First-principles data

the reaction Si2H6* → 2 SiH3* on Mo(110) precovered with 2.9 (CH3)3CN per nm², 1.75 nm² cell by harmonic transition-state theory on rev-vdW-DF2 (remark: this method missed its lab check on clean surfaces' barriers; an adsorbed state may be short-lived; the path may rise further; only an estimate, as no saddle converged) → log10(k_rev/s⁻¹) at 300 °C, per site at unit coverages -22.5